Computed values

Q: What does r2SCAN+U give for Ra4CeMn3O12 (space group R-3m, #166)?
A: The magnetic moment per atom is 0.00 μB/atom.

Task: estimate the r2SCAN+U result for Tl3CdFe2F9 (space group C2).
Answer: magnetic moment per atom 0.00 μB/atom

Task: estimate the r²SCAN result for Hf2VAl3 (space group P63/mmc).
Answer: magnetic moment per atom 0.34 μB/atom

Q: What does r²SCAN give for Y2CoSn3 (space group Cm)?
A: The magnetic moment per atom is 0.00 μB/atom.

Q: What does r2SCAN+U+rVV10 give for Rb2NaTiCl6 (space group C2/m, #12)?
A: The magnetic moment per atom is 0.00 μB/atom.

Q: What does r²SCAN give for PbAlOsO6 (space group P312, #149)?
A: The magnetic moment per atom is 0.00 μB/atom.

Q: What does r²SCAN give for Th2Ni17-type Gd2Ni17?
A: The magnetic moment per atom is 0.27 μB/atom.
When it is measured, the saturation moment per atom is 0.493 μB (possible nickel contamination, not corrected).

Q: What does r2SCAN+rVV10 give for BaVSe3 (space group P2_1/m, #11)?
A: The magnetic moment per atom is 0.20 μB/atom.